[r²SCAN+rVV10] H/Si(100)-(2×1) (1 ML, one H per dimer atom), C atom (in C3H7Cl2Si; bonded to 2 H and 2 C) of the adsorbed product of the step Si-H* + Si(nPr)Cl3 → Si-Si(nPr)Cl2* + HCl, 0.85 nm⁻² coverage (remark: the product may have lower forms): shortest bond length C-H = 1.09 Å, longest bond length C-H = 1.10 Å, shortest bond length C-C = 1.52 Å, longest bond length C-C = 1.53 Å, height above the adsorbate-free surface's top heavy atom = 2.8 Å
[r²SCAN+rVV10] α-cristobalite SiO2(101) with 4.9 single silanols per nm², C atom (in C10H18HfNO; bonded to 3 H and N; one of 2 alike) of the adsorbed product of the step O-Hf(C5H5)(NMe2)2* + iPrOH → O-Hf(C5H5)(NMe2)(OiPr)* + HNMe2 (earlier: HfCp(NMe2)3 binds at O-H and loses NMe2 as HNMe2), coverage 0.61 per nm² (remark: the product may have lower forms): shortest bond length C-H = 1.09 Å, longest bond length C-H = 1.10 Å, bond length C-N = 1.45 Å, height above the adsorbate-free surface's top heavy atom = 1.7 Å
[r²SCAN+rVV10] hydroxylated (1̄11) face of monoclinic-phase HfO₂ bearing 2.3 terminal and 2.3 bridging OH groups per square nanometer, C atom (bonded to 3 H and C) of intact adsorbed HexSH, 0.76 nm⁻² coverage: shortest bond length C-H = 1.09 Å, longest bond length C-H = 1.10 Å, bond length C-C = 1.53 Å, height above the adsorbate-free surface's top heavy atom = 1.4 Å
[r²SCAN+rVV10] ruthenium (0001) bearing a complete H adlayer in the fcc positions, C atom (in C4H9O; bonded to 2 H, O and C) of reacted butanal (turned into C4H9O (with H from the slab, on Ru)), 0.99 nm⁻² coverage (remark: other products may be lower): shortest bond length C-H = 1.09 Å, longest bond length C-H = 1.10 Å, bond length C-O = 1.44 Å, bond length C-C = 1.51 Å, height above the adsorbate-free surface's top heavy atom = 2.9 Å